When ordered In$_{1.5}$Al$_{1.5}$N$_2$As in P3m1 is calculated with MACE-MPA-0 (machine-learned potential), the lowest zone-center optical phonon frequency (negative if imaginary) is 45.35 cm-1.
When Al$_2$Cu in I4/mmm (under 6 GPa pressure) is calculated with PBEsol, the lowest zone-center optical phonon frequency (negative if imaginary) is 182.7 cm-1.
We ran MACE-MPA-0+D3(BJ) (machine-learned potential) on Mo2S3Se in P3m1 and found that its lowest zone-center optical phonon frequency (negative if imaginary) is 23.14 cm-1.
When scheelite-type thallium pertechnetate is calculated with PBEsol, the lowest zone-center optical phonon frequency (negative if imaginary) is 41.13 cm-1, the direction-averaged optical dielectric constant is 4.307, the direction-averaged n(0) is 2.075 and the Δn (n$_e$ − n$_o$) is -0.068.
We ran PBEsol on ordered In$_{0.75}$Ga$_{0.25}$Se in I$\bar{4}$2m and found that its lowest zone-center optical phonon frequency (negative if imaginary) is -29.38 cm-1.
We ran LDA on BiSb in R3m (+1.5% uniaxial strain along [0001]) and found that its lowest zone-center optical phonon frequency (negative if imaginary) is 89.26 cm-1.
We ran PET-OMat-S (machine-learned potential) on SnAlAsSe in P4/mmm and found that its lowest zone-center optical phonon frequency (negative if imaginary) is -48.68 cm-1.
When TaNbN in P3m1 is calculated with PET-OMAD-S (machine-learned potential), the lowest zone-center optical phonon frequency (negative if imaginary) is 101.8 cm-1.
We ran PET-OMat-S (machine-learned potential) on HfGeSi$_2$O$_8$ in P3m1 and found that its lowest zone-center optical phonon frequency (negative if imaginary) is -122.7 cm-1.
When zirconium germanate in Pmma is calculated with rigid-ion Morse (force field), the lowest zone-center optical phonon frequency (negative if imaginary) is 60.57 cm-1.
When Au$_2$I$_3$ in R$\bar{3}$c is calculated with PBE, the lowest zone-center optical phonon frequency (negative if imaginary) is -32.55 cm-1.
When TiZr$_2$Ta$_5$Si$_4$ in Cmm2 is calculated with MACE-MPA-0 (machine-learned potential), the lowest zone-center optical phonon frequency (negative if imaginary) is 71.97 cm-1.
We ran PBEsol on ordered Ge$_{0.75}$Si$_{0.25}$ in R3m ((0001) in-plane biaxial strain of -1.5%) and found that its lowest zone-center optical phonon frequency (negative if imaginary) is 66.07 cm-1.
We ran PBE on ordered Cd$_{0.5}$Hg$_{0.5}$S in P3m1 (ε = +2% along [0001], all other strain components zero) and found that its lowest zone-center optical phonon frequency (negative if imaginary) is 33.72 cm-1.
We ran revPBE on GeSi2 in P3m1 and found that its lowest zone-center optical phonon frequency (negative if imaginary) is 75.08 cm-1.
We ran MACE-MPA-0 (machine-learned potential) on W$_4$Mo$_3$ in I4mm and found that its lowest zone-center optical phonon frequency (negative if imaginary) is 27.33 cm-1.
When a two-dimensional crystal of ordered In$_{0.75}$Ga$_{0.25}$Se$_{0.75}$S$_{0.25}$ (biaxially strained in plane by +1.5%) is calculated with PBEsol, the lowest zone-center optical phonon frequency (negative if imaginary) is 41.39 cm-1.
We ran MACE-MPA-0 (machine-learned potential) on SrAl2TiO6 in P-3m1 and found that its lowest zone-center optical phonon frequency (negative if imaginary) is 98.34 cm-1.
When ordered In$_{0.5}$Ga$_{0.25}$Al$_{0.25}$P in Cm ((001)-plane biaxial strain: -3%, cell clamped out of plane) is calculated with r2SCAN, the lowest zone-center optical phonon frequency (negative if imaginary) is 52.47 cm-1, the direction-averaged optical dielectric constant is 8.733 and the direction-averaged n(0) is 2.955.
We ran SevenNet-l3i5 (machine-learned potential) on FeCo$_2$Pd in P2/m and found that its lowest zone-center optical phonon frequency (negative if imaginary) is -69.98 cm-1.
We ran PBEsol on cuprite copper(I) oxide and found that its lowest zone-center optical phonon frequency (negative if imaginary) is 62.71 cm-1.
When a two-dimensional crystal of NbSSe is calculated with PBEsol, the lowest zone-center optical phonon frequency (negative if imaginary) is 160.2 cm-1.
We ran PBEsol on YMnGa in P4/nmm and found that its lowest zone-center optical phonon frequency (negative if imaginary) is 105.7 cm-1.
We ran PBEsol on LaAu in Cmcm ((001) in-plane biaxial strain of -1%) and found that its lowest zone-center optical phonon frequency (negative if imaginary) is 61.61 cm-1.
We ran PBEsol on YAlPAs in R3m and found that its lowest zone-center optical phonon frequency (negative if imaginary) is 35.26 cm-1, its direction-averaged optical dielectric constant is 9.416 and its direction-averaged n(0) is 3.069.
When HfTaN2 in P-6m2 (+1% uniaxial strain along [0001]) is calculated with PBEsol, the lowest zone-center optical phonon frequency (negative if imaginary) is 114.6 cm-1.
When NbAlN$_2$ in P$\bar{3}$m1 ((0001) in-plane biaxial strain of +2.4%) is calculated with PBE, the lowest zone-center optical phonon frequency (negative if imaginary) is 181.0 cm-1.
We ran MACE-MPA-0 (machine-learned potential) on Nb$_3$C$_2$ in Pnma and found that its lowest zone-center optical phonon frequency (negative if imaginary) is 72.08 cm-1.
We ran PET-OMAD-S (machine-learned potential) on a two-dimensional crystal of molybdenum disulphide (biaxially strained in plane by -0.8%) and found that its lowest zone-center optical phonon frequency (negative if imaginary) is 270.0 cm-1.
When orthorhombic SiSe2 in Ibam (+1.5% biaxial strain in the (001) plane) is calculated with LDA (remark: doubtful: it relaxed to a cell whose proportions differ from the given one's by over 8%), the lowest zone-center optical phonon frequency (negative if imaginary) is 43.97 cm-1.
When Mn$_3$FePd$_3$Ni in Imm2 is calculated with PET-OMat-S (machine-learned potential) (remark: not the ground state), the lowest zone-center optical phonon frequency (negative if imaginary) is 106.1 cm-1.
When WC-type molybdenum mononitride ((10$\bar{1}$0) in-plane biaxial strain of -3%) is calculated with PBEsol, the lowest zone-center optical phonon frequency (negative if imaginary) is 529.5 cm-1.